Calculated properties

HSE06+SOC predicts that Ge/Cd0.625Mg0.375S on GaAs(110) (remark: this method failed a lab check: barrier for electrons) has a CBM of Cd<sub>0.625</sub>Mg<sub>0.375</sub>S relative to Ge of -0.161 eV.